DFT results

monoclinic HfO2 in No. 14, Lu replacing Hf neighboring an O vacancy (Lu_Hf–V_O), at the O site with 3 Hf neighbors (average distance 2.08 Å), spin moment 0 μB in the -1 charge state and 1 μB in the -2 charge state
functional: DD-r²SCAN
remark: the pair isn't bound at some charges; the host also self-traps holes; such values missed their lab check
spectral width of the emission at T = 0 K (h⁺ capture, initial q = -2): 0.49 eV

ordered Hf0.5Zr0.5O2 in No. 7, W replacing Hf neighboring interstitial H (W_Hf–H_i), net magnetization 0 μB (q = +3), 1 μB (q = +2)
functional: r²SCAN
remark: the pair isn't bound at some charges; the host also self-traps holes; such values missed their lab check
spectral width of the emission at T = 0 K (h⁺ capture, initial q = +2): 0.50 eV

rutile SnO2 in No. 136, Ag replacing Sn (Ag_Sn), net magnetization 0 μB (q = +1), 1 μB (q = 0)
functional: HISS
remark: a lower electronic state was found; such values missed their lab check
PL FWHM (0 K, electron capture, initial charge +1): 0.53 eV

hexagonal La2O3, Cr replacing La (Cr_La), net magnetization 1 μB (q = +2), 2 μB (q = +1)
functional: r²SCAN
remark: such values missed their lab check
PL FWHM (0 K, electron capture, initial charge +2): 0.50 eV

monoclinic ZrO2 in No. 14, Fe replacing Zr (Fe_Zr), net magnetization 5 μB (q = +1), 4 μB (q = 0)
functional: HISS
remark: the spin is unsure; a lower electronic state was found; such values missed their lab check
PL FWHM (0 K, electron capture, initial charge +1): 0.57 eV

rhombohedral LaAlO3, vanadium replacing Al, net magnetization 2 μB (q = 0), 3 μB (q = -1)
functional: HISS
remark: such values missed their lab check
spectral width of the emission at T = 0 K (h⁺ capture, initial q = -1): 0.58 eV

orthorhombic Si2N2O in No. 36, Cu replacing Si (Cu_Si), net magnetization 3 μB (q = 0), 2 μB (q = -1)
functional: DD-r²SCAN
remark: such values missed their lab check
PL FWHM (0 K, electron capture, initial charge 0): 0.62 eV
spectral width of the emission at T = 0 K (h⁺ capture, initial q = -1): 0.55 eV

beta-Ga2O3 in C2/m, S on O's site next to a vacancy of Ga, on the Ga site with 4 O neighbours at a mean 1.84 Å and the O site with 4 Ga neighbours at a mean 2.01 Å, net spin 1 μB at charge +2 and 0 μB at charge +1, in a metastable form at charge +2 and +1
functional: HSE
remark: it has rearranged away from the named sites; one charge is never the lowest (negative U); the same atoms are lower as another defect; such values missed their lab check
PL FWHM (0 K, electron capture, initial charge +2): 0.58 eV